Q: What does PBEsol give for intermetallic CaLaAgGa in F-43m (in the unit cell of CaLaCuGa)?
A: The theoretical band gap is 0.00 eV.

Task: estimate the HSE06 result for barium strontium copper antimonide (BaSr<sub>3</sub>Cu<sub>4</sub>Sb<sub>4</sub>) in C2/m (remark: doubtful).
Answer: theoretical band gap 0.44 eV

Task: estimate the r2SCAN+D3(BJ) result for K2ThBr6 in #162 (+2% uniaxial strain along [11-20]).
Answer: theoretical band gap 4.47 eV

Q: What does r2SCANh give for Mg<sub>2</sub>Hg<sub>2</sub>SeTe<sub>3</sub> in P-4m2?
A: The theoretical band gap is 1.37 eV.